DFT results

crystal	system	theory	remark	quadrupole interaction constant C_Q of the ⁷¹Ga nucleus [MHz]	quadrupolar asymmetry
low-density amorphous InGaZnO4 (5.53 g/cm³)	Ga atom (neighbours O at 1.83, 1.92 and 1.92 Å; H at 1.53 Å; nearest metal Ga at 2.73 Å; 1.53 Å from the defect) at interstitial H (charge -1; as H on metal; nearest metals Ga at 1.5 Å, Ga at 2.5 Å, Zn at 2.8 Å, Ga at 3.3 Å and Ga at 3.4 Å)	LAK on r2SCAN geometries	such values missed their lab check; a learned potential made the glass; usually not the lowest form at this charge; includes a lasting rearrangement of the glass	29.5	0.86